- alpha-quartz silica, As–P complex (As_{Si}–P_{Si}), charge -1, spin 1/2, about C1 symmetry, nucleus: O with 1 Si at 1.58 Å and 1 As at 2.07 Å, 2.07 Å from the atom with the most spin: r²SCAN on HSE06 geometries (remark: this charge is never the stable one; in a test radical the isotropic part was over 25% off the all-electron value) ¹⁷O hyperfine coupling (Axx + Ayy + Azz)/3 -5.81 MHz, ¹⁷O axial hyperfine parameter b with A∥ = a + 2b -9.95 MHz
- amorphous HfO2 on single-layer MoS2, O vacancy (charge +2; 6.1 Å into the amorphous HfO2 from the interface; nearest its centre are O at 2.3 Å, O at 2.3 Å and O at 2.4 Å) in a stack: PBEsol on HSE06+D3(BJ) geometries (remark: atoms' shifts narrowly missed their lab check; one small model of the interface; includes a wider rearrangement of the stack) defect-induced O 1s core-level binding energy shift (initial-state approximation, single atom at 2.7 Å from the defect centre, higher-valued of 2 groups there) 0.43 eV, defect-induced initial-state Hf 4f CLS of a single atom at 2.7 Å from the centre of the defect 0.10 eV, defect-induced initial-state Hf 4f CLS of a single atom at 2.8 Å from the centre of the defect -0.11 eV, defect-induced initial-state O 1s CLS of a single atom at 2.8 Å from the centre of the defect 0.42 eV, defect-induced initial-state Hf 4f CLS of a single atom at 3.0 Å from the centre of the defect 0.21 eV, initial-state O 1s core-electron binding energy shift (ΔCEBE) induced by the defect on one atom lying 3.5 Å from its centre, the lower in value of 2 classes at that radius 0.13 eV
- InGaZnO4 in the amorphous state, O atom (bonded to 2 In, 1 Ga and 1 Zn; 3.06 Å from the defect) at interstitial H (charge -1; as a hydroxyl; nearest metals Ga at 2.4 Å, Ga at 2.6 Å, Zn at 2.9 Å, In at 2.9 Å and Zn at 3.0 Å): LAK on r²SCAN geometries (remark: such values missed their lab check; a learned potential made the glass; it may ionize in a larger cell; metals trap two of the electrons, and in HSE06 such forms are almost never as stable as charge +1; includes a lasting rearrangement of the glass) electric quadrupole coupling constant C_Q of the O-17 nucleus 4.83 MHz
- Ru (Fm-3m), slip by 1/6[11-2] on (111): r2SCAN meta-GGA magnitude of the slip displacement vector 1.546 Å